Q: What does G₀W₀@r2SCAN + r2SCAN relaxation energies give for a Ru substitutional on Zn in cubic zinc sulphide (remark: less sure for a partly filled d or f shell; the host's gap may be too narrow; not converged with the cell's size; not checked against measurements)?
A: The (2+/1+) double donor level above the valence band is 0.89 eV.

Q: What does HSE06 give for a Ni substitutional on Si in sinoite (disilicon dinitride oxide) (net spin 4 μB at charge 0 and 3 μB at charge -1) (remark: the spin is unsure)?
A: The (0/1-) acceptor level above the valence band is 1.09 eV and the (0/1-) acceptor level below the conduction band is 5.51 eV.

Q: What does HSE06 give for an Ir substitutional on Al in cubic ordered In$_{0.75}$Al$_{0.25}$As (P$\bar{4}$3m, No. 215) (an ordered alloy) (remark: spin-orbit coupling matters here, and is left out; less sure for a partly filled d or f shell)?
A: The (1+/0) donor level above the valence band is 0.63 eV, the (1+/0) donor level below the conduction band is 0.40 eV, the (0/1-) acceptor level above the valence band is 0.92 eV and the (0/1-) acceptor level below the conduction band is 0.12 eV.

Q: What does r2SCAN+rVV10 with HSE06 band edges + a hydrogenic model with r2SCAN's band mass give for a Sr substitutional on Bi in paraguanajuatite (bismuth(III) selenide) (remark: spin-orbit coupling matters here, and is left out; this method missed its lab check)?
A: The (0/1-) acceptor level above the valence band is 0.00 eV and the (0/1-) acceptor level below the conduction band is 0.81 eV.